Compound	Space group	Case	Functional	Remark	Result
Ba3Sn2O7	I4/mmm, no. 139	vacant Sn site	r2SCAN with HSE06 band edges	-	number of unpaired electrons in the +4 charge state 0.00; number of unpaired electrons in the +3 charge state 1; number of unpaired electrons in the +1 charge state 1; number of unpaired electrons in the 0 charge state 0.00; number of unpaired electrons in the -1 charge state 1; number of unpaired electrons in the -3 charge state 1
BaZn(BO3)F	P-6, no. 174	Cl replacing O	r2SCAN with HSE06 band edges	-	number of unpaired electrons in the +1 charge state 0.00; number of unpaired electrons in the 0 charge state 1; number of unpaired electrons in the -1 charge state 0.00
K3B6O10Br	R3m, no. 160	vacant Br site	r2SCAN with HSE06 band edges	-	number of unpaired electrons in the +1 charge state 0.00; number of unpaired electrons in the 0 charge state 1; number of unpaired electrons in the -1 charge state 0.00
MgBe2S3	Cc, no. 9	interstitial Be	r2SCAN with HSE06 band edges	-	number of unpaired electrons in the +2 charge state 0.00; number of unpaired electrons in the +1 charge state 1; number of unpaired electrons in the 0 charge state 0.00; number of unpaired electrons in the -1 charge state 1; number of unpaired electrons in the -2 charge state 0.00
geikielite (MgTiO3)	R-3	interstitial Mg	r2SCAN with HSE06 band edges	further charges may be stable	number of unpaired electrons in the +2 charge state 0.00; number of unpaired electrons in the 0 charge state 2
AgAuCl4	C2/c	Li on Ag's site	r2SCAN+rVV10 with HSE06 band edges	-	number of unpaired electrons in the +1 charge state 1; number of unpaired electrons in the 0 charge state 0.00
BaSbO2Cl	Cmcm	O vacancy	r2SCAN with HSE06 band edges	further charges may be stable	number of unpaired electrons in the +2 charge state 0.00; number of unpaired electrons in the 0 charge state 0.00; number of unpaired electrons in the -1 charge state 1; number of unpaired electrons in the -2 charge state 0.00
Li5ReO6	C2/m, no. 12	H in an interstitial position	r2SCAN with HSE06 band edges	further charges may be stable	number of unpaired electrons in the +1 charge state 0.00; number of unpaired electrons in the 0 charge state 1
perovskite BiRhO3	-	vacant O site, site 8d at 0.19 0.54 0.67	r2SCAN with HSE06 band edges	-	number of unpaired electrons in the 0 charge state 0.00; number of unpaired electrons in the -1 charge state 1; number of unpaired electrons in the -2 charge state 0.00
NaBS2	R-3c	Si on B's site	r2SCAN with HSE06 band edges	-	number of unpaired electrons in the +1 charge state 0.00; number of unpaired electrons in the 0 charge state 1; number of unpaired electrons in the -1 charge state 0.00
ordered CuGaTe1.5S0.5	C2, no. 5	vacant S site	r2SCAN+rVV10 with HSE06 band edges	further charges may be stable	number of unpaired electrons in the 0 charge state 0.00; number of unpaired electrons in the -1 charge state 1; number of unpaired electrons in the -2 charge state 0.00
ordered Ga0.5Al0.5P	R3m, no. 160	interstitial Al	r2SCAN with HSE06 band edges	further charges may be stable	number of unpaired electrons in the +3 charge state 0.00; number of unpaired electrons in the +2 charge state 1; number of unpaired electrons in the +1 charge state 0.00